Calculated properties

According to r2SCAN+rVV10, the reaction Si-O + H2O → Si-OH + H-O of one molecule with one Si-O bond in amorphous SiOₓ with x = 1.5 (modelled as Si44O66) (at one 1.6 Å bond picked as typical, with the attacked Si bonded to 4 O, and the leaving O to 2 Si at an angle of 156° to the bond, with the molecule beside it, before it reacts) (remark: the glass is a bond-switching model) has an internuclear distance r between the attacked silicon and the leaving oxygen of 1.63 angstrom, a d(Si–O) between the attacked atom and the O from the molecule of 2.04 angstrom, a distance d(O–H) between the molecule's O and the H being transferred of 0.98 angstrom and an O···H distance (leaving atom to transferred atom) of 2.36 angstrom.
According to r2SCAN+rVV10, the reaction Si-O + NH3 → Si-NH2 + H-O of one molecule with one Si-O bond in a-SiOCN (11 at.% H, Si40O40N18C10H14 supercell) (precursor complex at one typical site, r(Si–O) = 1.62 Å, first shell of attacked Si: 3 O + 1 N, of leaving O: 2 Si, θ(Si–O–Si) = 120°) (remark: the glass is a bond-switching model) has an internuclear distance r between the attacked silicon and the leaving oxygen of 1.62 angstrom, a d(Si–N) between the attacked atom and the N from the molecule of 4.18 angstrom, a distance d(N–H) between the molecule's N and the H being transferred of 1.02 angstrom and an O···H distance (leaving atom to transferred atom) of 4.21 angstrom.
At the r2SCAN+rVV10 level, the reaction Si-OH + H2 → Si-H + H2O of one molecule with one Si-OH bond in amorphous SiO2 with one OH group per six Si atoms (Si36O75H6 model) (at one 1.61 Å bond picked as typical, with the attacked Si bonded to 4 O, and the leaving O to 1 H and 1 Si at an angle of 127° to the bond, with the molecule beside it, before it reacts) (remark: the glass is a bond-switching model) shows an internuclear distance r between the attacked silicon and the leaving oxygen of 1.61 angstrom, a Si–H attack distance (target atom to the attacking atom of the molecule) of 3.98 angstrom, a H–H separation between the attacking and transferring atoms of the molecule of 0.75 angstrom and an O···H distance (leaving atom to transferred atom) of 3.32 angstrom.
At the r2SCAN+rVV10 level, the reaction Si-O + NH3 → Si-NH2 + H-O of one molecule with one Si-O bond in SiO2 in non-crystalline form (with the unreacted molecule near a typical 1.63 Å bond between the Si to be attacked (4 O neighbors) and the leaving O (2 Si neighbors, bond angle 126°)) (remark: a learned potential made the glass; other bonds change too) shows an internuclear distance r between the attacked silicon and the leaving oxygen of 1.63 angstrom, a d(Si–N) between the attacked atom and the N from the molecule of 3.70 angstrom, a distance d(N–H) between the molecule's N and the H being transferred of 1.01 angstrom and an O···H distance (leaving atom to transferred atom) of 2.10 angstrom.
At the r2SCAN+rVV10 level, the reaction Si-O + H2O → Si-OH + H-O of one molecule with one Si-O bond in glassy phosphosilicate network of composition Si32P4O74 with 0.125 P atoms per Si (molecule alongside, prior to cleavage of one 1.62 Å bond chosen for its low-lying saddle point, between the attacked Si (bonded to 4 O) and the leaving O (bonded to 2 Si, angle at O 132°)) (remark: the glass is a bond-switching model) shows an internuclear distance r between the attacked silicon and the leaving oxygen of 1.66 angstrom, a d(Si–O) between the attacked atom and the O from the molecule of 1.98 angstrom, a distance d(O–H) between the molecule's O and the H being transferred of 0.97 angstrom and an O···H distance (leaving atom to transferred atom) of 2.24 angstrom.
At the r2SCAN+rVV10 level, the reaction Si-O + HF → Si-F + H-O of one molecule with one Si-O bond in Hf2Si2O5N2 in non-crystalline form (at one 1.6 Å bond picked for a low transition state, with the attacked Si bonded to 3 O and 1 N, and the leaving O to 1 Si and 1 Hf at an angle of 137° to the bond, with the molecule beside it, before it reacts) (remark: a learned potential made the glass; other bonds change too) shows an internuclear distance r between the attacked silicon and the leaving oxygen of 1.64 angstrom, a d(Si–F) between the attacked atom and the F from the molecule of 2.87 angstrom, a distance d(F–H) between the molecule's F and the H being transferred of 1.08 angstrom and an O···H distance (leaving atom to transferred atom) of 1.29 angstrom.
According to r2SCAN+rVV10, the reaction Si-O + HBr → Si-Br + H-O of one molecule with one Si-O bond in porous methylated silica glass (SiCOH) containing two CH3 groups per three Si (modeled by Si27C18O45H54) (after reaction at a typical 1.61 Å bond between the Si under attack (4 O neighbors) and the leaving O (2 Si neighbors, bond angle 143°)) (remark: the glass is a bond-switching model) has an internuclear distance r between the attacked silicon and the leaving oxygen of 3.28 angstrom, a d(Si–Br) between the attacked atom and the Br from the molecule of 2.23 angstrom, a distance d(Br–H) between the molecule's Br and the H being transferred of 2.63 angstrom and an O···H distance (leaving atom to transferred atom) of 0.96 angstrom.
According to r2SCAN+rVV10, the reaction Si-O + HF → Si-F + H-O of one molecule with one Si-O bond in non-crystalline SiOₓ of composition x = 1.75 (Si40O70 cell) (molecule alongside, prior to cleavage of one 1.63 Å bond chosen for its low-lying saddle point, between the attacked Si (bonded to 4 O) and the leaving O (bonded to 2 Si, angle at O 119°)) (remark: the glass is a bond-switching model) has an internuclear distance r between the attacked silicon and the leaving oxygen of 1.65 angstrom, a d(Si–F) between the attacked atom and the F from the molecule of 3.46 angstrom, a distance d(F–H) between the molecule's F and the H being transferred of 0.96 angstrom and an O···H distance (leaving atom to transferred atom) of 1.55 angstrom.
At the r2SCAN+rVV10 level, the reaction Si-O + H2O → Si-OH + H-O of one molecule with one Si-O bond in BSG dielectric containing four boron atoms per 15 silicon atoms (represented by Si30B8O72) (at one 1.63 Å bond picked for a low transition state and for a low product, with the attacked Si bonded to 4 O, and the leaving O to 1 B and 1 Si at an angle of 137° to the bond, in the product) (remark: the glass is a bond-switching model) shows an internuclear distance r between the attacked silicon and the leaving oxygen of 2.91 angstrom, a d(Si–O) between the attacked atom and the O from the molecule of 1.64 angstrom, a distance d(O–H) between the molecule's O and the H being transferred of 1.86 angstrom and an O···H distance (leaving atom to transferred atom) of 0.98 angstrom.
According to r2SCAN+rVV10, the reaction Si-O + H2O → Si-OH + H-O of one molecule with one Si-O bond in Si42C10O64 model of amorphous silicon oxycarbide containing 9 at.% carbon and no hydrogen (at one 1.68 Å bond picked for a low transition state and for a low product, with the attacked Si bonded to 3 O and 1 C, and the leaving O to 2 Si at an angle of 125° to the bond, with the molecule beside it, before it reacts) (remark: the glass is a bond-switching model) has an internuclear distance r between the attacked silicon and the leaving oxygen of 1.70 angstrom, a d(Si–O) between the attacked atom and the O from the molecule of 3.42 angstrom, a distance d(O–H) between the molecule's O and the H being transferred of 0.97 angstrom and an O···H distance (leaving atom to transferred atom) of 3.70 angstrom.
According to r2SCAN+rVV10, the reaction Si-O + NH3 → Si-NH2 + H-O of one molecule with one Si-O bond in organosilicate glass (SiCOH) with one methyl group to each Si (modelled as Si22C22O33H66) (at one 1.63 Å bond picked as typical, with the attacked Si bonded to 3 O and 1 C, and the leaving O to 2 Si at an angle of 148° to the bond, in the product) (remark: the glass is a bond-switching model) has an internuclear distance r between the attacked silicon and the leaving oxygen of 3.41 angstrom, a d(Si–N) between the attacked atom and the N from the molecule of 1.74 angstrom, a distance d(N–H) between the molecule's N and the H being transferred of 1.70 angstrom and an O···H distance (leaving atom to transferred atom) of 1.00 angstrom.
According to r2SCAN+rVV10, the reaction Si-O + HF → Si-F + H-O of one molecule with one Si-O bond in BPSG (Si28B6P4O75 model, Si:B:P = 14:3:2) (molecule alongside, prior to cleavage of one 1.63 Å bond chosen for its low-lying saddle point, between the attacked Si (bonded to 4 O) and the leaving O (bonded to 2 Si, angle at O 126°)) (remark: the glass is a bond-switching model) has an internuclear distance r between the attacked silicon and the leaving oxygen of 1.66 angstrom, a d(Si–F) between the attacked atom and the F from the molecule of 3.21 angstrom, a distance d(F–H) between the molecule's F and the H being transferred of 0.95 angstrom and an O···H distance (leaving atom to transferred atom) of 1.81 angstrom.
According to r2SCAN+rVV10, the reaction Si-O + HCl → Si-Cl + H-O of one molecule with one Si-O bond in fluorinated silica glass (SiOF) at 7 at.% F (simulated as Si36F8O68) (with the unreacted molecule near a typical 1.62 Å bond between the Si to be attacked (4 O neighbors) and the leaving O (2 Si neighbors, bond angle 142°)) (remark: the glass is a bond-switching model) has an internuclear distance r between the attacked silicon and the leaving oxygen of 1.62 angstrom, a d(Si–Cl) between the attacked atom and the Cl from the molecule of 5.74 angstrom, a distance d(Cl–H) between the molecule's Cl and the H being transferred of 1.29 angstrom and an O···H distance (leaving atom to transferred atom) of 5.73 angstrom.
At the r2SCAN+rVV10 level, the reaction Si-O + H2 → Si-H + H-O of one molecule with one Si-O bond in organosilicate glass (SiCOH) with CH2 as a quarter of its bridges (modelled as Si32C16O48H32) (at one 1.63 Å bond picked for a low transition state, with the attacked Si bonded to 3 O and 1 C, and the leaving O to 2 Si at an angle of 138° to the bond, with the molecule beside it, before it reacts) (remark: the glass is a bond-switching model) shows an internuclear distance r between the attacked silicon and the leaving oxygen of 1.63 angstrom, a Si–H attack distance (target atom to the attacking atom of the molecule) of 4.33 angstrom, a H–H separation between the attacking and transferring atoms of the molecule of 0.75 angstrom and an O···H distance (leaving atom to transferred atom) of 3.21 angstrom.
According to r2SCAN+rVV10, the reaction Si-O + NH3 → Si-NH2 + H-O of one molecule with one Si-O bond in Si4O5N2 in non-crystalline form (at one 1.67 Å bond picked for a low transition state and for a low product, with the attacked Si bonded to 3 O and 1 N, and the leaving O to 2 Si at an angle of 91° to the bond, with the molecule beside it, before it reacts) (remark: a learned potential made the glass; other bonds change too; the molecule is no longer intact at the start) has an internuclear distance r between the attacked silicon and the leaving oxygen of 2.95 angstrom, a d(Si–N) between the attacked atom and the N from the molecule of 1.89 angstrom, a distance d(N–H) between the molecule's N and the H being transferred of 1.03 angstrom and an O···H distance (leaving atom to transferred atom) of 2.41 angstrom.
At the r2SCAN+rVV10 level, the reaction Si-O + HF → Si-F + H-O of one molecule with one Si-O bond in amorphous Zn2SiO4 (at one 1.65 Å bond picked for a low product, with the attacked Si bonded to 4 O, and the leaving O to 1 Si and 2 Zn at angles of 119° and 123° to the bond, in the product) (remark: a learned potential made the glass; other bonds change too; the molecule splits at another bond first) shows an internuclear distance r between the attacked silicon and the leaving oxygen of 3.29 angstrom, a d(Si–F) between the attacked atom and the F from the molecule of 1.63 angstrom, a distance d(F–H) between the molecule's F and the H being transferred of 3.07 angstrom and an O···H distance (leaving atom to transferred atom) of 0.97 angstrom.
At the r2SCAN+rVV10 level, the reaction Si-O + H2O → Si-OH + H-O of one molecule with one Si-O bond in La2Si2O7 in non-crystalline form (at one 1.6 Å bond picked as typical, with the attacked Si bonded to 4 O, and the leaving O to 1 Si and 2 La at angles of 124° and 134° to the bond, at the transition state) (remark: a learned potential made the glass; other bonds change too; the highest of 3 saddles; a higher saddle may lie on the way) shows an internuclear distance r between the attacked silicon and the leaving oxygen of 2.44 angstrom, a d(Si–O) between the attacked atom and the O from the molecule of 1.67 angstrom, a distance d(O–H) between the molecule's O and the H being transferred of 2.35 angstrom and an O···H distance (leaving atom to transferred atom) of 0.98 angstrom.
According to r2SCAN+rVV10, the reaction Si-O + NH3 → Si-NH2 + H-O of one molecule with one Si-O bond in Si2N2O in non-crystalline form (at one 1.67 Å bond picked for a low product, with the attacked Si bonded to 2 O and 2 N, and the leaving O to 2 Si at an angle of 89° to the bond, in the product) (remark: a learned potential made the glass; other bonds change too) has an internuclear distance r between the attacked silicon and the leaving oxygen of 3.93 angstrom, a d(Si–N) between the attacked atom and the N from the molecule of 1.74 angstrom, a distance d(N–H) between the molecule's N and the H being transferred of 4.00 angstrom and an O···H distance (leaving atom to transferred atom) of 0.97 angstrom.
At the r2SCAN+rVV10 level, the reaction Si-O + H2O → Si-OH + H-O of one molecule with one Si-O bond in MgSiO3 in non-crystalline form (after reaction at a typical 1.62 Å bond between the Si under attack (4 O neighbors) and the leaving O (2 Si neighbors, bond angle 122°)) (remark: a learned potential made the glass; other bonds change too; the attacked bond doesn't fully break) shows an internuclear distance r between the attacked silicon and the leaving oxygen of 1.83 angstrom, a d(Si–O) between the attacked atom and the O from the molecule of 1.88 angstrom, a distance d(O–H) between the molecule's O and the H being transferred of 2.46 angstrom and an O···H distance (leaving atom to transferred atom) of 1.01 angstrom.
According to r2SCAN+rVV10, the reaction Si-O + HF → Si-F + H-O of one molecule with one Si-O bond in low-k organosilicate glass (SiCOH) with a 1:3 CH3:Si ratio (Si30C10O55H30 supercell) (molecule alongside, prior to cleavage of one 1.63 Å bond chosen for its low-lying saddle point, between the attacked Si (bonded to 4 O) and the leaving O (bonded to 2 Si, angle at O 127°)) (remark: the glass is a bond-switching model) has an internuclear distance r between the attacked silicon and the leaving oxygen of 1.63 angstrom, a d(Si–F) between the attacked atom and the F from the molecule of 4.46 angstrom, a distance d(F–H) between the molecule's F and the H being transferred of 0.95 angstrom and an O···H distance (leaving atom to transferred atom) of 3.56 angstrom.
At the r2SCAN+rVV10 level, the reaction Si-O + H2 → Si-H + H-O of one molecule with one Si-O bond in HfSiO4 in non-crystalline form (with the unreacted molecule near a typical 1.62 Å bond between the Si to be attacked (4 O neighbors) and the leaving O (2 Si neighbors, bond angle 133°)) (remark: a learned potential made the glass) shows an internuclear distance r between the attacked silicon and the leaving oxygen of 1.62 angstrom, a Si–H attack distance (target atom to the attacking atom of the molecule) of 3.35 angstrom, a H–H separation between the attacking and transferring atoms of the molecule of 0.74 angstrom and an O···H distance (leaving atom to transferred atom) of 3.07 angstrom.
At the r2SCAN+rVV10 level, the reaction Si-O + HF → Si-F + H-O of one molecule with one Si-O bond in amorphous Al2SiO5 (at one 1.57 Å bond picked for a low transition state, with the attacked Si bonded to 4 O, and the leaving O to 1 Si and 1 Al at an angle of 121° to the bond, in the product) (remark: a learned potential made the glass; other bonds change too; the attacked bond doesn't fully break) shows an internuclear distance r between the attacked silicon and the leaving oxygen of 1.77 angstrom, a d(Si–F) between the attacked atom and the F from the molecule of 1.77 angstrom, a distance d(F–H) between the molecule's F and the H being transferred of 2.43 angstrom and an O···H distance (leaving atom to transferred atom) of 0.97 angstrom.
According to r2SCAN+rVV10, the reaction Si-O + H2O → Si-OH + H-O of one molecule with one Si-O bond in Na2Si2O5 in non-crystalline form (at one 1.58 Å bond picked as typical, with the attacked Si bonded to 4 O, and the leaving O to 1 Si and 3 Na at angles of 92°, 108° and 132° to the bond, in the product) (remark: a learned potential made the glass; other bonds change too; the attacked bond doesn't fully break) has an internuclear distance r between the attacked silicon and the leaving oxygen of 1.78 angstrom, a d(Si–O) between the attacked atom and the O from the molecule of 1.75 angstrom, a distance d(O–H) between the molecule's O and the H being transferred of 3.21 angstrom and an O···H distance (leaving atom to transferred atom) of 0.97 angstrom.